Calculated properties

Q: What does rev-vdW-DF2 with spin-orbit coupling give for a bilayer of α-In2Se3-type In2Te3 (fourfold side down) on α-In2Se3-type In2Te3 (fourfold side up) in AcBbA BcCaB stacking (sites lettered from the bottom, anions in capitals) (remark: not checked against measurements; a layer's own planes slip at some shifts, so it may keep its form only by symmetry)?
A: The change in average atomic-site electrostatic potential from the bottom layer to the top layer is -42.7 mV.